First-principles data

* gaseous Mo(NtBu)(OH), name: (tert-butylimido)(hydroxo)molybdenum: ωB97M-V//ωB97X-D3(BJ) Mo 5s share of the extra electron's orbital in the relaxed anion 66 %, Mo 4d share of the extra electron's orbital in the relaxed anion 30 %, root-mean-square radius of the extra electron's orbital in the relaxed anion 2.2 Å
* gaseous Mo(N2), name: (dinitrogen)molybdenum: ωB97M-V//ωB97X-D3(BJ) Mo 5s share of the extra electron's orbital in the relaxed anion 96 %, root-mean-square radius of the extra electron's orbital in the relaxed anion 2.8 Å
* gaseous Mo(OAc)2, name: bis(acetato)molybdenum: ωB97M-V//ωB97X-D3(BJ) (remark: a ground state's spin is unsure) Mo 5s share of the extra electron's orbital in the relaxed anion 47 %, Mo 4d share of the extra electron's orbital in the relaxed anion 42 %, O 2p share of the extra electron's orbital in the relaxed anion 6 %, share of the extra electron's orbital in the relaxed anion that lies outside the free atoms' occupied shells 5 %, root-mean-square radius of the extra electron's orbital in the relaxed anion 1.8 Å
* gaseous Mo(PhEt), name: (ethylbenzene)molybdenum: ωB97M-V//ωB97X-D3(BJ) Mo 5s share of the extra electron's orbital in the relaxed anion 75 %, share of the extra electron's orbital in the relaxed anion that lies outside the free atoms' occupied shells 21 %, root-mean-square radius of the extra electron's orbital in the relaxed anion 3.0 Å
* gaseous Mo(O2CH), name: (formato)molybdenum: ωB97M-V//ωB97X-D3(BJ) (remark: a ground state's spin is unsure) Mo 5s share of the extra electron's orbital in the relaxed anion 66 %, Mo 4d share of the extra electron's orbital in the relaxed anion 10 %, O 2p share of the extra electron's orbital in the relaxed anion 6 %, share of the extra electron's orbital in the relaxed anion that lies outside the free atoms' occupied shells 15 %, root-mean-square radius of the extra electron's orbital in the relaxed anion 2.3 Å
* gaseous Mo(NtBu), name: (tert-butylimido)molybdenum: ωB97M-V//ωB97X-D3(BJ) Mo 5s share of the extra electron's orbital in the relaxed anion 84 %, Mo 4d share of the extra electron's orbital in the relaxed anion 10 %, share of the extra electron's orbital in the relaxed anion that lies outside the free atoms' occupied shells 5 %, root-mean-square radius of the extra electron's orbital in the relaxed anion 2.5 Å
* gaseous Mo(NH2)3, name: triamidomolybdenum: ωB97M-V//ωB97X-D3(BJ) Mo 5s share of the extra electron's orbital in the relaxed anion 45 %, Mo 4d share of the extra electron's orbital in the relaxed anion 45 %, share of the extra electron's orbital in the relaxed anion that lies outside the free atoms' occupied shells 7 %, root-mean-square radius of the extra electron's orbital in the relaxed anion 2.7 Å